We ran SevenNet-0 (machine-learned potential) on V2TaIr9 (space group #123) and found that its ΔE_f is -0.5 eV per atom.

We ran PET-OMat-S (machine-learned potential) on Y4GeAsSe2 (space group #10) (remark: without LO-TO splitting) and found that its maximum zone-center phonon frequency (no LO-TO splitting) is 203 cm⁻¹.

When CrNi2Al3 (space group #123) ((001) biaxial strain, ε = -1%) is calculated with BEEF-vdW (remark: not the ground state), the total magnetic moment per atom is 0.0 μ_B/atom.

We ran v2-sregTM on Na2Sc2As2O (space group I4/mmm) (+3.6% uniaxial strain along [001]) and found that its density of states within about 0.2 eV of the Fermi energy is 0.079 states/eV per atom.